Computed values

[DFT-r2SCAN] an O vacancy with added 2 F near the interface of orthorhombic HfO2(100) on amorphous SiO2, 0.7 Å into the orthorhombic HfO2 from interface 1 (remark: one site in one model; includes a wider rearrangement of the stack; the same calculation in HSE06 missed its lab check): E(+1/0) − E_v, orthorhombic HfO2 = 0.99 eV